First-principles data

[SevenNet-l3i5 (machine-learned potential)] monoclinic CdMnSeTe in Cm, (001) biaxial strain, ε = -0.5%: energy relative to the unstrained cell = 0.289 meV/atom, mean in-plane stress, positive in tension = -0.303 GPa
[DFT-PBE] rhombohedral ordered In0.5GaAl0.5Se3 in R3: volume = 23 Å³/atom
[DFT-PBEsol] orthorhombic B2MnW in Amm2: net magnetic moment = 0.5 μB/atom
[DFT-PBE] trigonal ordered Mg0.25Zn0.75O in P3m1: hole mass (harmonic mean over directions) = 0.662 m_e
[GLLB-SC] rhombohedral GaO3Sc in R3c, under 5 GPa: theoretical band gap = 6.4 eV
[DFT-r2SCAN] K2TiTeO6 in Amm2: volume = 12 Å³/atom
[EAM (force field)] tetragonal Mo5W in P4/mmm: volume = 16 Å³/atom
[DFT-r2SCAN] MgLaScO4 in I4mm, on the lattice of MgLaLuO4: mean electron effective mass = 0.66 m_e
[r²SCAN+rVV10] hexagonal Al2NP in P-6m2: theoretical band gap = 0.8 eV
[PBE+D3(BJ)] orthorhombic GeO6Si2 in C222, (100) biaxial strain, ε = +1%: theoretical band gap = 4.5 eV
[PBE+U] rhombohedral Al6Ga9GdHo4 in R-3m: volume = 19 Å³/atom
[PET-OMat-S (machine-learned potential)] CsCl-type RuZr: longitudinal speed of sound in a polycrystal = 5.619 km/s, transverse speed of sound in a polycrystal = 2.977 km/s, elastic Debye temperature = 381.6 K
[DFT-r2SCAN] orthorhombic ordered HfSn0.5Si0.5O4 in Cmmm: volume = 11 Å³/atom
[DFT-PBEsol] cubic AlW3 in Fm-3m: volume = 15 Å³/atom
[SevenNet-l3i5 (machine-learned potential)] orthorhombic Si4TaZr in Amm2: bulk modulus = 155 GPa
[BLYP] CrGeTe2 in Pnnm: net magnetic moment = 1.0 μB/atom
[DFT-PBEsol] monoclinic ordered ZnSe0.75Te0.25 in Cm: volume = 24 Å³/atom
[DFT-PBEsol] cubic GeZr in Fm-3m: theoretical band gap = 0.0 eV; vs observed: GeZr (Pnma): band gap 0 eV (metallic, no gap)
[DFT-PBEsol] monoclinic O6PbTe2 in P21/c (remark: doubtful): mean distance to the nearest neighbour = 1.956 Å, lattice constant b = 5.089 Å, lattice constant c = 11.17 Å
[SevenNet-l3i5 (machine-learned potential)] tetragonal ordered Ba0.5Ca1.5AlNbO6 in I4mm: formation energy = -2.9 eV/atom
[DFT-PBEsol] CaNi4O8 in R-3m: volume = 12 Å³/atom
[MACE-MPA-0 (machine-learned potential)] CdSnSb2 in R3m, -0.75% uniaxial strain along [1-100]: volume = 36 Å³/atom
[PET-OMat-S (machine-learned potential)] tetragonal ordered Hf0.25Zr0.5Ti0.25O2 in I-42m: volume = 11 Å³/atom
[DFT-r2SCAN] Sn4S2SeTe in Pm: hole mass (harmonic mean over directions) = 0.247 m_e